Simulation summary

- Cu<sub>3</sub>Sn<sub>4</sub> (C2/m, #12): HSE (remark: without LO-TO splitting) highest optical phonon frequency at Γ 195 cm-1
- Mg2NiPd (Fm-3m): HSE (remark: doubtful: a missing or small moment may come from starting with too little spin, or none; without LO-TO splitting) highest optical phonon frequency at Γ 302 cm-1
- Cu<sub>2</sub>ZnSiS<sub>2</sub>Se<sub>2</sub> (Fmm2, #42), -2% (001) biaxial strain: MACE-MPA-0 (machine-learned potential) (remark: without LO-TO splitting) highest optical phonon frequency at Γ 429 cm-1
- CsLaTl<sub>2</sub>I<sub>6</sub> (R3, #146): WC (remark: without LO-TO splitting) highest optical phonon frequency at Γ 134 cm-1